First-principles data

third TS for oxidizing the Ga-P bond of the Ga(OH)₂(H₂O)-PH₂ model of GaP with H₂O₂ in aqueous solution, 6 further explicit waters, etchant at 1 mol/L, multistep oxidation; at this point: P-O forms, Ga-P breaks, O-O breaks and H transfer by B3LYP-D4/C-PCM => Ga–P_LG distance (LG: leaving group) 2.926 Å, magnitude of the unstable-mode frequency 583 cm^-1